Simulation summary

TaCu [No. 221], started as P4/mmm
functional: r2SCAN meta-GGA
calculated E_gap: 0.00 eV